Calculated properties

rhombohedral IrTe6I3 (space group R-3c) | r²SCAN+rVV10 and r²SCAN | strongest infrared line: 66 cm-1 | strongest infrared line's intensity: 593 km/mol | total infrared intensity: 2062 km/mol | highest polar longitudinal frequency: 179 cm-1
monoclinic La3AlCrS7 (space group P2_1) | r²SCAN and PBEsol+U | strongest infrared line: 242 cm-1 | strongest infrared line's intensity: 677 km/mol | total infrared intensity: 5955 km/mol | highest polar longitudinal frequency: 490 cm-1
monoclinic Bi2In4S9 (space group P2_1/m) | r²SCAN+rVV10 and r²SCAN | strongest infrared line: 117 cm-1 | strongest infrared line's intensity: 1732 km/mol | total infrared intensity: 7904 km/mol | highest polar longitudinal frequency: 365 cm-1